Calculated properties

We ran r²SCAN+rVV10 on a gain peak (mostly the antisymmetric Si-O stretch of O bonded to two Si) in the infrared difference spectrum (after less before, reacting groups only, field normal to the surface, 20 cm-1 line width) of the step O-SiMe3* + Si2Cl6 → O-Si(SiCl3)Cl2* + SiMe3Cl (earlier: SiMe3(NMe2) binds at O-H and loses NMe2 as HNMe2; SiCl3 = trichlorosilyl) on α-cristobalite SiO2(101) surface with 4.9 single silanol groups per nm² (cell area 1.6 nm²) (remark: such values missed their lab check in r2SCAN+rVV10; the product may have lower forms) and found that its harmonic frequency is 1119 1/cm.

We ran r2SCAN on tungsten-doped rutile GeO2 (P42/mnm), 4.17% Ge-site substitution, 1.5×10²¹ cm⁻³ (periodic array of neutral dopants, at the undoped r2SCAN lattice, site symmetry mmm) (remark: not checked against measurements; another form is close in energy, and other methods may prefer it; dopant states pin the Fermi level, so the carrier count is an estimate) and found that its shift of the Fermi level relative to the conduction band edge due to spin-orbit coupling (rigid-band undoped host, same electron count) is 0.000 eV.